First-principles data

formula, symmetry, theory, remark, result
BaPbSe₂, P4/mmm, AFQMC, -, crystal binding energy relative to isolated atoms 4.069 eV atom⁻¹
YPd2Al3, P6/mmm, r²SCAN, without LO-TO splitting, highest optical phonon frequency at Γ 457 cm-1